DFT results

[r²SCAN+U] SrCaCuO2Cl2 (I4mm): net moment = 0.00 μB/atom
[r2SCAN meta-GGA] GaLa4SiN (Cmcm): unscreened plasma energy of free electrons = 1.78 eV, least unscreened plasma energy over polarisations = 1.71 eV, lowest plasmon = 11.65 eV, sunlight absorbed by an opaque piece = 51 %, daylight through a 10 nm film = 32 %, width of hyperbolic range = 0.00 eV
[r²SCAN+U] Cr2FeBaO8 (C2/m): field gradient Vzz (Ba) = -16.2 ×10²¹ V/m², field gradient's asymmetry (Ba) = 0.05, quadrupole coupling size (Ba) = 92.4 MHz, highest NQR line (Ba) = 46.2 MHz, field gradient Vzz (Fe) = 16.6 ×10²¹ V/m², field gradient's asymmetry (Fe) = 0.11
[r2SCAN meta-GGA] SnInCoLa2 (P4/mmm): nearest neighbours (Co–In) = 2.48 Å, nearest neighbours (La–Co) = 2.61 Å, nearest neighbours (La–Sn) = 3.60 Å